Calculated properties

## clean hexagonal La$_2$O$_3$(0001), surface O atom (bonded to 4 La; 0.8 Å below the adsorbate-free surface's top heavy atom; one of 3 alike) beside the adsorbed product of the step HfCl4 → HfCl3* + Cl*, coverage 0.83 per nm²
r2SCAN ΔSCF on r2SCAN+rVV10 geometries results
remark: its lab check passed, but had no case like this; the substrate's O line converged slowly; the product may have lower forms; a little less sure, as it converged slowly
O 1s CLS relative to the substrate component: -0.08 eV
O 1s final-state shift vs. the substrate line: 0.15 eV

## amorphous TiO2 with 4.1 OH per nm², reaction [C4H10O3P]H* + HfCl4 → [C4H10O3P]HfCl3* + HCl at a full inhibitor layer of butylphosphonic acid (bound by BuPO3H2 + OH* → PC4H10O3* + H2O; 3.4 per nm²), 1.46 nm² cell, gas at 10 Pa
transition-state theory on optB88-vdW//r2SCAN+rVV10 results
remark: not checked against measurements; an unconfirmed saddle; one patch of a glass that a learned potential made; with estimated vibrations
k$_B$ T² d ln k/dT for the reaction from the adsorbed state at 250 °C: 0.87 eV
log10 of the rate constant from the adsorbed state in s⁻¹ at 250 °C: 4.7
base-10 logarithm of the reactive sticking coefficient, 250 °C: 0.0

## gaseous InH3(CO), name: carbonyltrihydridoindium
ωB97M-V//ωB97X-D3(BJ) results
remark: not checked against measurements
vertical ionization potential: 10.33 eV
adiabatic IE to a weakly bound cationic complex of fragments: 9.35 eV
EA_adiab: 0.55 eV
anion vertical electron detachment energy (VEDE): 1.48 eV

## α-gallium(III) nitride, N-on-Ga antisite, charge +1, spin 1/2, about C3v symmetry, nucleus: N with 1 N at 1.45 Å and 3 Ga at 2.04 to 2.14 Å, 1.45 Å from the atom with the most spin, mean of 3 alike
r2SCAN on HSE06 geometries results
C$_Q$(¹⁴N): 5.35 MHz
site spin magnetisation (Voronoi-cell integration): 0.047 electrons

## ionizing electron–TiCl(NH$_2$)$_3$ collision producing TiCl(NH$_2$)$_2$ + NH$_2$⁺ + 2e in the gas phase
PBE0-D3(BJ)//ωB97X-D3(BJ) results
remark: not checked against measurements
0 K thermochemical limit for the reaction: 14.55 eV

## amorphous In-Ga-Zn oxide (In:Ga:Zn = 4:1:1), O atom (neighbours Ga at 1.87 Å (which has 4 O), Ga at 1.88 Å (3 O), In at 2.15 Å (5 O); 3.97 Å from the defect) at an O vacancy holding one H (charge 0; as H on metal; the missing O was bonded to 3 In and 1 Ga; nearest metals In at 2.1 Å, In at 2.4 Å, Ga at 2.6 Å, In at 3.0 Å and In at 3.0 Å)
HSE06 on r2SCAN geometries results
remark: not checked against measurements; a learned potential made the glass; this form is never the stable one in HSE06
isotropic ¹⁷O hyperfine constant a$_{iso}$: -44.8 MHz
¹⁷O hyperfine principal value (smallest in magnitude): -33.4 MHz
intermediate-magnitude principal value of the ¹⁷O hyperfine tensor: -34.1 MHz
¹⁷O hyperfine principal value (largest in magnitude): -66.8 MHz

## clean Si(001)-(2×1) with a single substitutional Ge in the top layer, at the nearest equivalent site not directly bonded to the reaction site, reaction BH3(g) → BH2* + H* (dissociative adsorption) at the two atoms of one dimer (bare Si and bare Si), 2.36 nm² cell
r2SCAN+rVV10 results
B-Si bond length of the newly formed bond in the product: 1.94 Å
H-Si bond length of the newly formed bond in the product: 1.50 Å

## clean Cu$_2$O(111) surface, ligand transfer O* + SOCl2 → O-SOCl* + Cl*, which hands Cl to a top Cu atom (originally bonded to 1 O), 1.24 nm² cell
HSE06-D3(BJ)//r2SCAN+rVV10 results
remark: not checked against measurements; a higher saddle may lie on the way; a lower path may exist; the path was followed in a higher electronic state; the saddle covers only a later part of the step; the saddle covers only part of the step; the saddle may be that of another motion
E$_a$,rev: 1.00 eV